DFT results

DFT-r2SCAN gives CsPd(SO4)2 (#2) a m_h* (2° from a) of 2.6 m_e and a m_h* (2° from c) of 46 m_e.